DFT results

HISS+SOC predicts that a (100)-oriented surface of SnAg2S2Se (Cmc2_1) (d_slab = 12.2 Å) has a CBM depth below vacuum of 4.03 eV. PBEsol gives a (11-20)-oriented surface of WNbTa2C2 (P3m1) (d_slab = 7.7 Å) a workfunction of 3.79 eV.